With HSE06 on r2SCAN geometries, we obtain for an O atom (bonded to 2 In and 1 Ga at 1.90 to 2.07 Å) in amorphous In-Ga-O with In:Ga = 3:1 (defect-free, melt-quenched sample 8) (remark: such values missed their lab check; a learned potential made the glass) a quadrupole coupling C_Q of ¹⁷O of 4.62 MHz.

With LAK on r2SCAN geometries, we obtain for an O atom (bonded to 3 In and 1 Zn; to 3 In and 2 Zn without the defect; 2.19 Å from the defect) at an O vacancy holding one H (charge +1; as H on metal; the missing O was bonded to 2 In, 1 Ga and 1 Zn; nearest metals Ga at 1.8 Å, Zn at 2.1 Å, In at 2.2 Å, In at 2.5 Å and In at 3.4 Å) in a-In–Ga–Zn–O with cation ratio In:Ga:Zn = 3:2:1 (remark: such values missed their lab check; a learned potential made the glass) a quadrupole coupling C_Q of ¹⁷O of -3.16 MHz.

Calculations on an O atom (bonded to 3 In and 1 Zn; to 4 In without the defect; 2.80 Å from the defect) at an O vacancy holding one H (charge +1; as H on metal; the missing O was bonded to 1 In and 2 Zn; nearest metals Zn at 1.8 Å, Zn at 1.9 Å, In at 2.0 Å, In at 3.2 Å and In at 3.7 Å) in amorphous In-Zn-O with In:Zn = 5:1 with LAK on r2SCAN geometries (remark: such values missed their lab check; a learned potential made the glass) yield a quadrupole coupling C_Q of ¹⁷O of -2.73 MHz.

Calculations on an O atom (bonded to 2 In and 2 Zn at 2.02 to 2.13 Å) in amorphous In-Zn oxide (In:Zn = 2:1) (defect-free, quenched sample 6) with r²SCAN (remark: such values missed their lab check; a learned potential made the glass) yield a quadrupole coupling C_Q of ¹⁷O of -2.92 MHz and a field-gradient asymmetry η of 0.66.

With r²SCAN, we obtain for an O atom (bonded to 3 In and 1 Zn at 2.12 to 2.48 Å) in a-In–Ga–Zn–O with cation ratio In:Ga:Zn = 5:1:3 (defect-free, melt-quenched sample 6) (remark: such values missed their lab check; a learned potential made the glass) a quadrupole coupling C_Q of ¹⁷O of 2.94 MHz and a field-gradient asymmetry η of 0.68.

With LAK on r2SCAN geometries, we obtain for an O atom (bonded to 1 Ga and 3 Zn; 3.91 Å from the defect) at two interstitial H from a split H2 (charge 0; as one H on metal and a hydroxyl; the metals nearest to either H are Zn at 1.7 Å, Zn at 1.8 Å, Zn at 2.2 Å, In at 2.6 Å and In at 2.8 Å) in amorphous In-Ga-Zn oxide (In:Ga:Zn = 2:1:3) (remark: such values missed their lab check; a learned potential made the glass) a quadrupole coupling C_Q of ¹⁷O of -1.39 MHz.

With r²SCAN, we obtain for an O atom (bonded to 1 In, 1 Ga and 1 Zn; 3.14 Å from the defect) at an O vacancy (charge +2; the missing O was bonded to 3 Ga; nearest metals Ga at 1.6 Å, Ga at 2.1 Å, Ga at 2.7 Å, Ga at 2.7 Å and In at 3.2 Å) in a-InGaZnO4 cooled at a rate of 3 × 10¹² K/s (remark: such values missed their lab check; a learned potential made the glass; includes a lasting rearrangement of the glass) a quadrupole coupling C_Q of ¹⁷O of 5.45 MHz and a field-gradient asymmetry η of 0.24.

With r²SCAN, we obtain for an O atom (bonded to 1 In, 1 Ga and 2 Zn; 3.05 Å from the defect) at interstitial H (charge -1; as H on metal; nearest metals Zn at 1.6 Å, In at 2.1 Å, In at 2.6 Å, In at 3.0 Å and In at 3.4 Å) in a-In–Ga–Zn–O with cation ratio In:Ga:Zn = 2:1:2 (remark: such values missed their lab check; a learned potential made the glass; usually not the lowest form at this charge) a quadrupole coupling C_Q of ¹⁷O of 2.02 MHz and a field-gradient asymmetry η of 0.46.

With HSE06 on r2SCAN geometries, we obtain for an O atom (bonded to 3 In; 3.95 Å from the defect) at interstitial H (charge -1; as H on metal; nearest metals In at 1.9 Å, In at 2.0 Å, In at 2.8 Å, In at 3.0 Å and In at 3.3 Å) in glassy In2O3 (remark: such values missed their lab check; a learned potential made the glass; usually not the lowest form at this charge) a quadrupole coupling C_Q of ¹⁷O of 4.61 MHz.

With LAK on r2SCAN geometries, we obtain for an O atom (bonded to 3 Ga and 1 Zn; to 2 Ga and 1 Zn without the defect; 3.51 Å from the defect) at interstitial H (charge -1; as a hydroxyl; nearest metals Ga at 2.4 Å, Ga at 2.5 Å, Ga at 2.9 Å, Ga at 3.0 Å and Ga at 3.2 Å) in amorphous Ga-Zn-O with Ga:Zn = 5:1 (remark: such values missed their lab check; a learned potential made the glass; metals trap two of the electrons; includes a lasting rearrangement of the glass) a quadrupole coupling C_Q of ¹⁷O of -2.47 MHz.

Calculations on an O atom (bonded to 3 In and 1 Zn; 3.18 Å from the defect) at an O vacancy with one H 2.1 Å away (charge -1; as H on metal; the missing O was bonded to 2 Ga and 1 Zn; the metals nearest to the vacant site are Ga at 1.6 Å, Zn at 1.9 Å, Ga at 1.9 Å, Ga at 2.7 Å and Zn at 3.4 Å) in amorphous In-Ga-Zn oxide (In:Ga:Zn = 2:1:1) with r²SCAN (remark: such values missed their lab check; a learned potential made the glass; it may ionize in a larger cell; metals trap two of the electrons, and in HSE06 such forms are almost never as stable as charge +1) yield a quadrupole coupling C_Q of ¹⁷O of -2.82 MHz and a field-gradient asymmetry η of 0.35.

Calculations on an O atom (bonded to 3 Ga; 3.39 Å from the defect) at an O vacancy (charge 0; the missing O was bonded to 1 In, 1 Ga and 1 Zn; nearest metals In at 1.8 Å, Ga at 2.0 Å, Zn at 2.2 Å, In at 3.3 Å and In at 3.5 Å) in a-In–Ga–Zn–O with cation ratio In:Ga:Zn = 2:3:1 with HSE06 on r2SCAN geometries (remark: such values missed their lab check; a learned potential made the glass; includes a lasting rearrangement of the glass) yield a quadrupole coupling C_Q of ¹⁷O of 6.33 MHz.

With HSE06 on r2SCAN geometries, we obtain for an O atom (bonded to 2 In and 2 Ga; 2.98 Å from the defect) at an O vacancy holding two H (charge +2; as one H on metal and a hydroxyl; the missing O was bonded to 1 In and 2 Ga; nearest metals Ga at 1.8 Å, Ga at 1.9 Å, In at 2.3 Å, Ga at 3.1 Å and Ga at 3.3 Å) in amorphous In-Ga-O with In:Ga = 1:5 (remark: such values missed their lab check; a learned potential made the glass; the sign means little, as η is near 1) a quadrupole coupling C_Q of ¹⁷O of 1.84 MHz.

Calculations on an O atom (bonded to 1 In and 2 Ga at 1.80 to 2.14 Å) in amorphous In-Ga-O with In:Ga = 1:2 (defect-free, melt-quenched sample 7) with HSE06 on r2SCAN geometries (remark: such values missed their lab check; a learned potential made the glass) yield a quadrupole coupling C_Q of ¹⁷O of 4.48 MHz.

Calculations on an O atom (bonded to 3 Ga; 3.80 Å from the defect) at an O vacancy (charge +2; the missing O was bonded to 1 Ga and 3 Zn; nearest metals Ga at 2.1 Å, Zn at 2.7 Å, Zn at 2.8 Å, Zn at 2.9 Å and Ga at 3.2 Å) in amorphous Ga-Zn-O with Ga:Zn = 1:1 with r²SCAN (remark: such values missed their lab check; a learned potential made the glass; includes a lasting rearrangement of the glass) yield a quadrupole coupling C_Q of ¹⁷O of 5.52 MHz and a field-gradient asymmetry η of 0.11.

With HSE06 on r2SCAN geometries, we obtain for an O atom (bonded to 3 In and 1 Zn; 3.26 Å from the defect) at interstitial H (charge +1; as a hydroxyl; nearest metals In at 2.7 Å, In at 2.8 Å, Zn at 2.9 Å, Zn at 2.9 Å and Ga at 3.1 Å) in a-In–Ga–Zn–O with cation ratio In:Ga:Zn = 1:1:2 (remark: such values missed their lab check; a learned potential made the glass) a quadrupole coupling C_Q of ¹⁷O of 3.01 MHz.

With HSE06 on r2SCAN geometries, we obtain for an O atom (bonded to 2 Ga and 1 Zn; 3.51 Å from the defect) at interstitial H (charge +1; as a hydroxyl; nearest metals Zn at 2.4 Å, Ga at 2.5 Å, Ga at 2.8 Å, Ga at 2.8 Å and Ga at 2.9 Å) in amorphous Ga-Zn-O with Ga:Zn = 2:1 (remark: such values missed their lab check; a learned potential made the glass; includes a lasting rearrangement of the glass) a quadrupole coupling C_Q of ¹⁷O of 2.30 MHz.

Calculations on an O atom (bonded to 1 Ga and 2 Zn; 2.93 Å from the defect) at interstitial H (charge -1; as a hydroxyl; nearest metals In at 2.7 Å, Zn at 2.7 Å, Ga at 2.8 Å, Zn at 2.8 Å and Zn at 3.3 Å) in a-In–Ga–Zn–O with cation ratio In:Ga:Zn = 5:1:6 with HSE06 on r2SCAN geometries (remark: such values missed their lab check; a learned potential made the glass; it may ionize in a larger cell; metals trap two of the electrons, and in HSE06 such forms are almost never as stable as charge +1) yield a quadrupole coupling C_Q of ¹⁷O of 5.38 MHz.

With LAK on r2SCAN geometries, we obtain for an O atom (bonded to 4 Zn; 3.21 Å from the defect) at interstitial H (charge +1; as a hydroxyl; nearest metals Zn at 2.3 Å, Zn at 2.5 Å, Zn at 2.5 Å, In at 2.6 Å and Zn at 2.7 Å) in amorphous In-Zn-O with In:Zn = 1:2 (remark: such values missed their lab check; a learned potential made the glass) a quadrupole coupling C_Q of ¹⁷O of 1.99 MHz.

Calculations on an O atom (bonded to 2 Ga and 2 Zn; 3.58 Å from the defect) at interstitial H (charge +1; as a hydroxyl; nearest metals Ga at 2.4 Å, Ga at 2.4 Å, Zn at 2.6 Å, Zn at 2.7 Å and In at 2.8 Å) in a-In–Ga–Zn–O with cation ratio In:Ga:Zn = 1:2:1 with LAK on r2SCAN geometries (remark: such values missed their lab check; a learned potential made the glass) yield a quadrupole coupling C_Q of ¹⁷O of 3.58 MHz.

Calculations on an O atom (bonded to 1 Ga and 3 Zn; 2.70 Å from the defect) at an O vacancy holding one H (charge +1; as H on metal; the missing O was bonded to 1 Ga and 2 Zn; nearest metals Ga at 1.7 Å, Zn at 1.9 Å, Zn at 2.1 Å, Ga at 3.2 Å and Zn at 3.2 Å) in amorphous Ga-Zn-O with Ga:Zn = 1:5 with LAK on r2SCAN geometries (remark: such values missed their lab check; a learned potential made the glass) yield a quadrupole coupling C_Q of ¹⁷O of 3.48 MHz.

Calculations on an O atom (bonded to 3 Ga; 3.56 Å from the defect) at interstitial H (charge +1; as a hydroxyl; nearest metals Ga at 2.5 Å, Ga at 2.5 Å, Ga at 2.7 Å, Ga at 2.9 Å and Ga at 3.1 Å) in glassy Ga2O3 with r²SCAN (remark: such values missed their lab check; a learned potential made the glass) yield a quadrupole coupling C_Q of ¹⁷O of 4.03 MHz and a field-gradient asymmetry η of 0.74.

Calculations on an O atom (bonded to 2 In and 1 Zn; 3.60 Å from the defect) at an O vacancy (charge 0; the missing O was bonded to 4 In; nearest metals In at 2.0 Å, In at 2.1 Å, In at 2.5 Å, In at 2.7 Å and Ga at 3.4 Å) in amorphous In-Ga-Zn oxide (In:Ga:Zn = 4:1:1) with HSE06 on r2SCAN geometries (remark: such values missed their lab check; a learned potential made the glass) yield a quadrupole coupling C_Q of ¹⁷O of 4.18 MHz.

With HSE06 on r2SCAN geometries, we obtain for an O atom (bonded to 1 In and 3 Zn; 3.17 Å from the defect) at an O vacancy holding one H (charge -1; as H on metal; the missing O was bonded to 4 Zn; nearest metals Zn at 1.9 Å, Zn at 1.9 Å, Zn at 2.0 Å, Zn at 2.5 Å and In at 3.0 Å) in amorphous In-Zn-O with In:Zn = 1:5 (remark: such values missed their lab check; a learned potential made the glass; it may ionize in a larger cell; metals trap two of the electrons, and in HSE06 such forms are almost never as stable as charge +1) a quadrupole coupling C_Q of ¹⁷O of 2.62 MHz.

Calculations on an O atom (bonded to 1 In and 2 Ga; 3.64 Å from the defect) at interstitial H (charge -1; as H on metal; nearest metals Ga at 1.8 Å, In at 1.9 Å, Zn at 3.0 Å, In at 3.4 Å and In at 3.4 Å) in a-In–Ga–Zn–O with cation ratio In:Ga:Zn = 3:1:1 with HSE06 on r2SCAN geometries (remark: such values missed their lab check; a learned potential made the glass; usually not the lowest form at this charge) yield a quadrupole coupling C_Q of ¹⁷O of 4.95 MHz.

With LAK on r2SCAN geometries, we obtain for an O atom (bonded to 1 In and 2 Ga; 2.51 Å from the defect) at an O vacancy holding two H (charge +2; as one H on metal and a hydroxyl; the missing O was bonded to 2 Ga and 1 Zn; nearest metals Ga at 1.8 Å, Ga at 1.9 Å, Zn at 2.6 Å, Ga at 2.9 Å and Ga at 3.7 Å) in a-In–Ga–Zn–O with cation ratio In:Ga:Zn = 1:4:1 (remark: such values missed their lab check; a learned potential made the glass) a quadrupole coupling C_Q of ¹⁷O of 5.21 MHz.

With HSE06 on r2SCAN geometries, we obtain for an O atom (bonded to 3 In at 2.09 to 2.21 Å) (the lower in coupling of 2 such) in a-In–Ga–Zn–O with cation ratio In:Ga:Zn = 10:1:1 (defect-free, melt-quenched sample 5) (remark: such values missed their lab check; a learned potential made the glass) a quadrupole coupling C_Q of ¹⁷O of 3.49 MHz.

Calculations on an O atom (bonded to 1 In, 1 Ga and 2 Zn at 1.88 to 2.18 Å) in a-In–Ga–Zn–O with cation ratio In:Ga:Zn = 1:3:6 (defect-free, melt-quenched sample 5) with HSE06 on r2SCAN geometries (remark: such values missed their lab check; a learned potential made the glass) yield a quadrupole coupling C_Q of ¹⁷O of 2.35 MHz.

Calculations on an O atom (bonded to 1 In and 3 Zn; to 1 In and 2 Zn without the defect; 2.74 Å from the defect) at an O vacancy (charge 0; the missing O was bonded to 4 Zn; nearest metals Zn at 1.6 Å, Zn at 1.8 Å, Zn at 1.9 Å, Zn at 2.1 Å and Zn at 3.5 Å) in amorphous In-Zn-O with In:Zn = 1:3 with HSE06 on r2SCAN geometries (remark: such values missed their lab check; a learned potential made the glass) yield a quadrupole coupling C_Q of ¹⁷O of 5.35 MHz.

With HSE06 on r2SCAN geometries, we obtain for an O atom (bonded to 1 In and 3 Zn; 2.75 Å from the defect) at an O vacancy (charge +2; the missing O was bonded to 1 Ga and 2 Zn; nearest metals Zn at 2.1 Å, Zn at 2.3 Å, Ga at 2.9 Å, Zn at 3.1 Å and Zn at 3.2 Å) in a-In–Ga–Zn–O with cation ratio In:Ga:Zn = 1:1:4 (remark: such values missed their lab check; a learned potential made the glass) a quadrupole coupling C_Q of ¹⁷O of -1.09 MHz.

Calculations on an O atom (neighbours Ga at 1.90 Å (which has 4 O), In at 2.05 Å (5 O), In at 2.16 Å (5 O); 2.36 Å from the defect) at interstitial H (charge -1; as H on metal; nearest metals Ga at 1.7 Å, In at 1.9 Å, Ga at 2.9 Å, Ga at 3.0 Å and In at 3.5 Å) in amorphous In-Ga-O with In:Ga = 1:1 with LAK on r2SCAN geometries (remark: such values missed their lab check; a learned potential made the glass; usually not the lowest form at this charge) yield a quadrupole coupling C_Q of ¹⁷O of 4.17 MHz and a field-gradient asymmetry η of 0.23.